Calculated properties

| Crystal | Symmetry | Functional | Electronic density of states near the Fermi level (within about 0.2 eV) [states/eV per atom] | Mean Fermi speed [10⁵ m/s] | Shear modulus (VRH average) [GPa] | Young's modulus (Voigt–Reuss–Hill average) [GPa] | C11 [GPa] | C12 [GPa] |
|---|---|---|---|---|---|---|---|---|
| hexagonal PdSrSb | P-6m2, #187 | HSE06 | 0.451 | 6.552 | 16.96 | 46.20 | 108.1 | 87.12 |